Formula	Space group	Functional	Remark	Highest phonon wavenumber at q = 0 (without LO–TO splitting) [1/cm]
LiZn2AlSe4	I-42m	r2SCAN	without LO-TO splitting	370
InAl4P4Sb	R3m	LDA	without LO-TO splitting	463